| compound | space group | case | theory | remark | result |
|---|---|---|---|---|---|
| Bi₃SbTe₆ | R-3m | Si atom occupying a Te lattice site (SiTe), ordered alloy, Wyckoff position 6c coordinated by 3 Bi atoms at 3.07 Å on average | DD-RSH-CAM | spin-orbit coupling matters here, and is left out; this method missed its lab check | (0/-2) charge transition level above the VBM 0.21 eV; (0/-2) charge transition level below the CBM 0.36 eV |
| wurtzite zinc(II) oxide | P6₃mc | Rh atom occupying a Zn lattice site (RhZn), charge +2, spin 1/2, about Cs symmetry, nucleus: Zn with 4 O at 1.94 to 2.06 Å, 3.42 Å from the atom with the most spin, mean of 2 alike | DD-PBE0 on HSE06 geometries | the isotropic part lacks core polarization | isotropic hyperfine coupling constant of ⁶⁷Zn 2.97 MHz; Zn-67 anisotropic HFCC A_dip (A∥ = A_iso + 2A_dip) 0.73 MHz |
| GaAs | F-43m | Te on As's site at the perfect screw dislocation, Burgers vector 1/2⟨110⟩, line along ⟨110⟩, core structure: glide set, reconstructed with a double period, one defect per 16.0 Å of line | HSE06 on r2SCAN geometries | the same calculation in r2SCAN missed its lab check in Si | binding energy to the dislocation in charge state +1 (positive = attractive) 0.35 eV |
| net reaction CoH(PF₃)₄ + 1/4 HCHO → Co + 4 PF₃ + 1/4 CH₄ + 1/4 H₂O (solid Co, all other species gaseous) | - | - | ωB97M-V with measured sublimation enthalpies | this method missed its lab check | reaction enthalpy at 298 K 0.23 eV |
| ZrO₂/SiO₂/(001) Si heterostructure | - | O atom (bonded to 2 Si at 1.65 to 1.66 Å with an angle of 144°; 6.9 Å from the defect's centre; 0.1 Å into the Si from the Si/SiO2 interface at the channel's upper face) at interstitial H (charge -1; 2.7 Å into the amorphous SiO2 from the SiO2/ZrO2 interface nearest the channel's upper face) in a stack | HSE06 ΔSCF | atoms' shifts narrowly missed their lab check; one small model of the interface | ΔE_B(O 1s) relative to the same atom in the defect-free system -0.05 eV |
| amorphous In-Ga-Zn oxide (In:Ga:Zn = 1:3:6) | - | O atom (bonded to 1 In and 2 Zn; 2.91 Å from the defect) at an O vacancy with one H 2.9 Å away (charge -1; as H on metal; the missing O was bonded to 1 Ga and 3 Zn; the metals nearest to the vacant site are Zn at 1.7 Å, Ga at 1.7 Å, Zn at 1.7 Å, Zn at 2.6 Å and Zn at 2.9 Å) | r2SCAN | not checked against measurements; a learned potential made the glass; metals trap two of the electrons, and in HSE06 such forms are almost never as stable as charge +1; without the cell's charged background, about 0.2 eV higher per unit of positive charge; with the core hole its sign may differ | O 1s XPS binding energy shift (initial-state approximation) referenced to the mean of all O sites in the defect-free film -0.47 eV; ΔE_B(O 1s, initial state) with respect to the same site in the defect-free cell -0.24 eV |
| ZrB₂ (zirconium boride) | P6/mmm | Mg solute, chemical potentials bounded by the elemental phases or spontaneous vacancy formation, competing compounds not considered | PBEsol on r2SCAN geometries | the same calculation in r2SCAN missed its lab check; may not be converged with the cell's size; this route is in doubt | equilibrium activation energy for diffusion by the Zr vacancy mechanism, relative to its most stable site (Zr-rich limit) 11.38 eV; equilibrium activation energy for diffusion by the Zr vacancy mechanism, relative to its most stable site (B-rich limit) 8.14 eV |
| amorphous In-Zn oxide (In:Zn = 5:1) | - | In atom (bonded to 6 O at 2.10 to 2.37 Å), defect-free, quenched sample 6 | HSE06 on r2SCAN geometries | such values missed their lab check, which had only other elements; a learned potential made the glass | QCC C_Q for In-115 181 MHz |
| reactant complex of the gas-phase insertion Co(tmeda)Cl2 + SiF2 → Co(SiClF2)(tmeda)Cl | - | quartet; tmeda: tetramethylethylenediamine | r2SCAN-D4//ωB97X-D3(BJ) | not checked against measurements | enthalpy change from the free reactants at 298 K -65.3 kJ mol⁻¹ |
| WSe₂ (monolayer) | - | one impact of a neutral 5 eV H atom, normal incidence, impact parameter 0.51 Å to a topmost Se and 1.48 Å to W at 1.7 Å below the top, T = 0 K, at maximum force on the projectile | r2SCAN | not checked against measurements; one trajectory, not a mean | relative potential energy (reference: substrate at rest, projectile far from the surface) 3.63 eV |
| InP (indium(III) phosphide) | F-43m | Fe solute atom at an In lattice site, coherent TB on (111),, rotational twin, q = 0, referenced to the corresponding bulk site | PBEsol on rescaled r2SCAN geometries (VASP) | not checked against measurements | relative defect energy ΔE at a hexagonal (h) site 1.3 Å from the fault mid-plane towards the anion-polar face -0.008 eV; segregation energy in a cubic-stacked layer 2.1 Å from the fault centre towards the cation face 0.007 eV |
| gas-phase reaction Ru(dmbd)(CO)2 + Si(OH)(NH2)3 → RuH(OSi(NH2)3)(dmbd)(CO)2 | - | second reactant: a molecular model of a silanol on nitride; surface modeled: silicon nitride; dmbd: 2,3-dimethylbutadiene | r2SCAN-D4//ωB97X-D3(BJ) | not checked against measurements; the new group bends back onto the metal, which a surface may not allow | molar reaction enthalpy Δ_rH at T = 298 K -72.2 kJ mol⁻¹ |
| beta-Ga2O3 | C2/m | Li on Ga's site next to N on O's site, charge 0, spin 1/2, on the O site with 3 Ga at a mean 1.91 Å and the Ga site with 6 O at a mean 2.00 Å, about C1 symmetry, nucleus: Ga with 3 O at 1.80 to 1.85 Å and 1 N at 1.94 Å, 1.94 Å from the atom with the most spin | HSE06 | the isotropic part lacks core polarization | gallium-69 hyperfine parameter along the principal axis of weakest coupling -91.9 MHz; intermediate-magnitude principal value of the ⁶⁹Ga hyperfine tensor -99.8 MHz; ⁶⁹Ga principal hyperfine coupling constant (largest in magnitude) -105 MHz |
| monoclinic ZrO2 | P21/c | La on Zr's site next to Nb on Zr's site, charge 0, atom: O with 1 Nb at 1.88 Å, 1 Zr at 2.20 Å and 1 La at 2.32 Å, 1.9 Å from the defect | PBEsol ΔSCF on r2SCAN geometries | such values missed their lab check | O 1s binding energy shift with respect to the corresponding site in the pristine bulk 0.15 eV; O 1s binding energy minus its site-averaged value in the defect-free lattice -0.07 eV |
| solid Lu(C8H17N2)3 (C8H17N2 has SMILES CC[N-]C(C)=NC(C)(C)C) | - | hypothetical P21/c molecular crystal with 4 formula units in the primitive cell, packing taken from the Gd analog | rev-vdW-DF2 | - | calculated density 1.441 g/cm^3; unit cell dimension along the unique axis 19.236 angstrom |
| HfZrO4 | Pc | F on O's site next to Y on Hf's site, polar orthorhombic phase, Hf and Zr in alternate (001) planes, charge +1, spin 1/2, on the O site with 2 Hf and 1 Zr at a mean 2.11 Å, about C1 symmetry | r2SCAN on HSE06 geometries | a lower, rearranged state exists | sum of F atomic spin populations 0.00 electrons; sum of Hf atomic spin populations -0.01 electrons; sum of O atomic spin populations 1.04 electrons; sum of Y atomic spin populations 0.00 electrons; sum of Zr atomic spin populations -0.03 electrons |
| adsorbed Si₂H₆ reacting with adsorbed Br to give adsorbed SiH₃SiH₂ plus adsorbed HBr on the Si-terminated (110) surface of Mo₃Si precovered with 7.4 Br per nm² | - | A = 1.35 nm² | optB88-vdW//rev-vdW-DF2 | the same calculation in rev-vdW-DF2 missed its lab check on clean surfaces' barriers; the layer rearranges into a higher form than its reference, and a lower one may exist; the barrier may be too low, as DFT didn't follow the whole path; it binds differently on the clean surface | transition-state energy relative to that on the clean surface, both referenced to the gas phase 2.71 eV |
| reaction Mo(PhEt)2* → Mo(PhEt)* + PhEt* on Mo(321) precovered with 7.8 H per nm² | - | 1.67 nm² cell, PhEt: ethylbenzene | r2SCAN+rVV10//rev-vdW-DF2 | the same calculation in rev-vdW-DF2 missed its lab check on clean surfaces' barriers; an adsorbate's ring lies on the surface, and has nearly left its metal; DFT didn't follow the whole path | activation energy from the adsorbed reactant 0.52 eV |
| parallel GaSe-type AlSe/SnS₂ heterobilayer (AlSe on top) in AbC/AbbA stacking | - | stacking sequence read from the bottom up, capital letters denote anions, lattice-matched by strain | LDA | not checked against measurements | valence band edge referenced to the upper vacuum level -5.975 eV; conduction-band minimum (CBM) measured from the upper-surface vacuum level -5.296 eV |
| rutile titania | - | Al-Ga pair (AlTi–GaTi), charge -2, atom: Al with 6 O at 1.89 to 1.95 Å, part of the defect | r2SCAN ΔSCF | such values missed their lab check, which had only other elements | Al 2p core-level shift with respect to Al_Ti in the -1 charge state -0.05 eV; initial-state component of the Al 2p XPS chemical shift, referenced to aluminum substituting for titanium in the -1 charge state -0.06 eV; final-state contribution to the Al 2p core-level shift relative to Al on the Ti site in charge state -1 0.01 eV |
| Mg substituting for Ni at the coincidence interface of NiAl(110) with O-terminated α-quartz SiO2(0001) | - | one solute atom per 1.74 nm², matched at 15:8 surface cells, rotated by 30°, SiO2 strained by 2.9% and 0.8% | PBEsol | the same calculation in r2SCAN missed its lab check; an idealized interface, with no sites tried inside the SiO2; the partner has distorted; the conductor would break within itself first; the fracture surfaces are metastable; the bare oxygen-rich face may have a lower form | free-surface minus interface segregation energy per solute atom (Rice-Wang, negative = embrittling), with the solute on the NiAl fracture surface -0.11 eV |
| amorphous InGaZnO4 of low density (4.75 g/cm³) | - | In atom (neighbours O at 2.03, 2.08, 2.09 and 2.13 Å; nearest metal Zn at 3.26 Å; 5.42 Å from the defect) at an O vacancy holding one H (charge 0; as H on metal; the missing O was bonded to 2 In, 1 Ga and 1 Zn; nearest metals In at 1.9 Å, In at 2.5 Å, Zn at 2.6 Å, Ga at 2.9 Å and Zn at 3.4 Å) | LAK on r2SCAN geometries | not checked against measurements; a learned potential made the glass; it may ionize in a larger cell; the isotropic part lacks core polarization; this form is never the stable one in HSE06 | a_iso(¹¹⁵In) 134 MHz; ¹¹⁵In hyperfine interaction along the principal axis of weakest coupling 133 MHz; ¹¹⁵In hyperfine coupling tensor principal component (intermediate in magnitude) 134 MHz; principal value of A(¹¹⁵In) with the largest magnitude 135 MHz |
| SiO₂ film on the Si(110) substrate | - | O atom (bonded to 2 Si at 1.62 to 1.64 Å with an angle of 135°; 3.7 Å from the defect's centre; 0.2 Å into the amorphous SiO2 from the interface) at interstitial H (charge +1; 1.7 Å into the Si from the interface) in a stack | PBEsol ΔSCF on HSE06 geometries | atoms' shifts narrowly missed their lab check; one small model of the interface | O 1s binding energy shift relative to the average inside the defect-free amorphous SiO₂ -0.57 eV; initial-state term of the O 1s XPS chemical shift, measured from the mean peak position within the amorphous SiO₂ layer of the model without the defect 0.51 eV; final-state contribution to the O 1s core-level shift relative to the mean line inside defect-free amorphous SiO₂ -1.08 eV |
| aqueous-phase [Ag(C₂H₇NO)(OH)] | - | linear, singlet, ligand bound by 1 amine N, protonated at alcohol O; ligand, in any protonation state: ethanolamine | B3LYP-D4/C-PCM with 12 explicit outer waters | - | avg. d(Ag–N_amine) 2.141 angstrom; mean bond length ⟨Ag–OH⟩ 2.098 angstrom; H-bond count with outer waters (solute as donor) 2; H-bond count with outer waters (solute as acceptor) 3 |
| amorphous mixed oxide of indium, gallium and zinc in the atomic proportions 1:1:4 | - | Zn atom (neighbours O at 1.90, 1.95, 2.01 and 2.06 Å; nearest metal Zn at 2.81 Å; 4.79 Å from the defect) at an O vacancy holding one H (charge 0; as H on metal; the missing O was bonded to 1 In and 2 Zn; nearest metals Zn at 1.6 Å, In at 2.1 Å, In at 2.5 Å, Ga at 3.0 Å and Zn at 3.0 Å) | HSE06 on r2SCAN geometries | a learned potential made the glass; this form is never the stable one in HSE06 | atomic s spin population ρ_s in the PAW sphere 0.003 electrons; on-site p spin magnetisation within the PAW radius 0.003 electrons; n_d↑ − n_d↓ in the atom's PAW sphere 0.001 electrons |
| single lead adatom on suspended monolayer MoSe₂ (1H polytype) without defects | - | - | HSE06+rVV10 on r2SCAN+rVV10 geometries | not checked against measurements; assumes that the spin changes freely | through-sheet diffusion barrier from where the atom lands 4.88 eV |
| Co(tmeda)Cl2 adsorbed on Si-terminated CoSi2(111) precovered with 6.1 I per nm² | - | 1.49 nm² cell, tmeda: tetramethylethylenediamine | optB88-vdW//rev-vdW-DF2 | the same calculation in rev-vdW-DF2 missed its lab check on clean surfaces; an adsorbed state may be short-lived | adsorption energy E_ads (negative = bound) -0.56 eV |
| reaction AlF* → Al* + F* on Al-terminated D023-ZrAl3(110) | - | - | rev-vdW-DF2 | this method puts whole depositions too far uphill | surface reaction energy ΔE, each adsorbate in its own cell -0.29 eV |
| a-SiC:H with 42 at.% H (modeled as Si₄₀C₄₄H₆₀) | - | reaction Si-CH3 + HBr → Si-Br + CH4 of one molecule with one Si-CH3 bond, for cleavage of one typical Si–C bond of length 1.89 Å, Si center bound to 4 C, departing C bound to 3 H and 1 Si, angles at C of 111°, 111° and 112° to the bond | r2SCAN on r2SCAN+rVV10 geometries | barely checked against measurements; the glass is a bond-switching model; probably about 0.2 eV too low, to judge by coupled cluster on molecules | transition-state energy relative to the gas-phase molecule and pristine glass 1.91 eV; ΔE‡ relative to the molecule's lowest minimum beside the bond 0.76 eV |
| Si_1 on monolayer MoSe₂ | - | - | transition-state theory on HSE06//r2SCAN+rVV10 with r2SCAN+rVV10's prefactor | the same calculation in r2SCAN+rVV10 missed its lab check on barriers; functionals disagree on its spin | hop frequency per pathway in the easiest direction at 25 °C 7.9e+08 s⁻¹; hop frequency per pathway in the easiest direction at 100 °C 3.3e+09 s⁻¹; hop frequency per pathway in the easiest direction at 250 °C 1.7e+10 s⁻¹; hop frequency per pathway in the easiest direction at 400 °C 4.1e+10 s⁻¹ |
| bare TiC(100) | - | ordered monolayer of the thiol C6H6S (R-SH → RS* + ½ H2, R = phenyl), 3.06 molecules per nm², 2 per cell | rev-vdW-DF2 | this kind of calculation missed its lab check | z_max(molecules) − z_max(uncoated surface), excluding H atoms 4.5 angstrom |
| clean In₂O₃(111), bixbyite (D5_3) structure | - | ligand transfer O* + POCl3 → O-POCl2* + Cl*, which hands Cl to a top In atom (originally bonded to 5 O), cell area 1.78 nm² | ωB97M-V//r2SCAN+rVV10 | not checked against measurements; the ligand ends on another atom | energy change from the separated reactants to the product -3.33 eV; reaction energy from the separated reactants to the product, at the best site found -3.65 eV |